According to r2SCAN+rVV10, the reaction Si-H + H2O → Si-OH + H2 of one molecule with one Si-H bond in a-SiC:H with 42 at.% H (modeled as Si40C44H60) (at one 1.49 Å bond picked for a low transition state, with the attacked Si bonded to H at 1.49, C at 1.86, C at 1.90 and C at 1.92 Å, and the leaving H to 1 Si, with the molecule beside it, before it reacts) (remark: the glass is a bond-switching model) has a separation between the Si under attack and the departing H of 1.49 angstrom, a distance between the attacked Si and the O of the molecule of 3.79 angstrom, an interatomic distance between the reacting molecule's O and the migrating H of 0.97 angstrom and a d(H_leaving–H_transferred) of 3.16 angstrom.